Computed values

gas-phase oxidative addition of H2O to Rh(CH2CHCH2)(CO) to form RhH(CH2CHCH2)(OH)(CO) | r2SCAN-D4//ωB97X-D3(BJ) (remark: the same calculation in ωB97M-V missed its lab check on activation energies) | activation enthalpy at 298 K (from separated reactants, singlet path): 14.7 kJ/mol
gas-phase reaction ZrCl4 + H2O → ZrCl3(OH) + HCl | ωB97M(2)//PBE0-D3(BJ) (remark: not checked against measurements; the barrier from the reactants' complex may be much higher) | activation enthalpy at 298 K (one step, from separated reactants): 15.7 kJ/mol
silyl-transfer reaction ZrCl4 + SiH4 → Zr(SiH3)Cl3 + HCl in the gas phase | PBE0-D3(BJ)//ωB97X-D3(BJ) (remark: not checked against measurements; the saddle lies below the separated products) | activation enthalpy at 298 K (from separated reactants, singlet path): 175.2 kJ/mol
gas-phase reaction SnMe(NMe2)3 + HF → SnF(NMe2)3 + CH4 | CCSD(T)//PBE0-D3(BJ) (remark: not checked against measurements; the barrier from the reactants' complex may be much higher) | activation enthalpy at 298 K (one step, from separated reactants): 96.1 kJ/mol